C on Ga's site with added H near the interface of Si3N4 on the polar faces of GaN, 5.7 Å into the GaN from interface 1, the Ga face, (0001), of GaN against Si3N4 / HISS (remark: one site in one model; the passivant doesn't stay bonded at the defect; not checked against measurements) / binding energy E<sub>b</sub> referenced to an isolated H atom, positive for a bound state, with the defect charge unchanged at +1 2.66 eV / H binding energy E<sub>b</sub> (free-atom reference, E<sub>F</sub> at the GaN VBM, positive = bound) 5.48 eV / energy released on binding a free H atom with the Fermi level in the middle of the GaN band gap 3.45 eV